compound	symmetry	theory	bulk modulus [GPa]
Ba$_{6}$RuSn$_{2}$	Fm$\bar{3}$m	r²SCAN+rVV10	22
NaInN	P6$_{3}$/mmc	r2SCAN	27
Li2MgSiTe4	I-4	r²SCAN+rVV10	29
Pt$_{2}$GaGe	P2$_{1}$/m	r2SCAN	152